{"formula": "YTaFe4", "sg": "P-6m2", "case": "no spin", "xc": "LDA", "DOS near EF (about ±0.4 eV) [states/eV per atom]": 1.604}
{"formula": "NiPtAg2Cu4", "sg": "P4/mmm", "case": "+2.4% biaxial strain in (001), no Poisson relaxation", "xc": "r²SCAN", "DOS near EF (about ±0.4 eV) [states/eV per atom]": 0.421}
{"formula": "Pt2Hg2O7", "sg": "Fd-3m", "xc": "GGA-PBE", "remark": "doubtful: the average over energy may be far from the value at the Fermi level itself, and can even change the other way", "DOS near EF (about ±0.4 eV) [states/eV per atom]": 0.493}
{"formula": "NiCo2Se4", "sg": "Fd-3m", "case": "-3% biaxial strain in (001), no Poisson relaxation", "xc": "r²SCAN", "DOS near EF (about ±0.4 eV) [states/eV per atom]": 0.417}
{"formula": "Cu2NiTi3S8", "sg": "R-3m", "case": "+0.8% isotropic strain within the (0001) plane", "xc": "GGA-PBE", "DOS near EF (about ±0.4 eV) [states/eV per atom]": 0.412, "spin polarisation in the vicinity of the Fermi level [%]": 11.71, "largest atomic spin magnetic moment [Bohr magnetons]": 0.816, "elastic strain energy [meV/atom]": 0.933, "average of the two in-plane principal stresses (tension taken as positive) [GPa]": 1.171}
{"formula": "TiMo2Ni9", "sg": "R3m", "case": "under uniaxial strain of +0.5% in the [0001] direction", "xc": "GGA-PBEsol", "DOS near EF (about ±0.4 eV) [states/eV per atom]": 0.861, "elastic strain energy [meV/atom]": 0.269, "σ_uniaxial (tensile > 0) [GPa]": 1.647}
{"formula": "Hf5NbN6", "sg": "P-3m1", "case": "-0.5% biaxial strain in the (0001) plane", "xc": "r²SCAN", "DOS near EF (about ±0.4 eV) [states/eV per atom]": 0.303, "elastic strain energy [meV/atom]": 1.031, "average of the two in-plane principal stresses (tension taken as positive) [GPa]": -2.528}
{"formula": "Ru2CoNiSi8", "sg": "P4mm", "xc": "RPBE", "DOS near EF (about ±0.4 eV) [states/eV per atom]": 0.409}
{"formula": "tetragonal Ta5Si3", "case": "+1% isotropic strain within the (110) plane", "xc": "WC", "DOS near EF (about ±0.4 eV) [states/eV per atom]": 0.374}
{"formula": "WRu3O8", "sg": "P2/m", "xc": "r²SCAN", "DOS near EF (about ±0.4 eV) [states/eV per atom]": 0.535}
{"formula": "TiTa2NbCo8", "sg": "R3m", "case": "under uniaxial strain of -1.6% in the [0001] direction", "xc": "r2SCAN+rVV10", "DOS near EF (about ±0.4 eV) [states/eV per atom]": 1.097, "spin polarisation in the vicinity of the Fermi level [%]": 0.40, "largest atomic spin magnetic moment [Bohr magnetons]": 1.469}
{"formula": "Pb3Si3C4Ge2", "sg": "P3m1", "case": "at 20 GPa", "xc": "r²SCAN", "DOS near EF (about ±0.4 eV) [states/eV per atom]": 0.154}
{"formula": "Zr3CN2", "sg": "C2/m", "case": "C2/m order with 50% unlike pairs", "xc": "LDA", "DOS near EF (about ±0.4 eV) [states/eV per atom]": 0.281}
{"formula": "SiGeC4As8", "sg": "P-43m", "xc": "r²SCAN", "DOS near EF (about ±0.4 eV) [states/eV per atom]": 0.802}
{"formula": "Mo6PtAl", "sg": "P-4m2", "case": "under uniaxial strain of +1.5% in the [100] direction", "xc": "GGA-PBE", "DOS near EF (about ±0.4 eV) [states/eV per atom]": 0.748}
{"formula": "ThTiB4", "sg": "Cmmm", "xc": "r²SCAN", "DOS near EF (about ±0.4 eV) [states/eV per atom]": 0.293}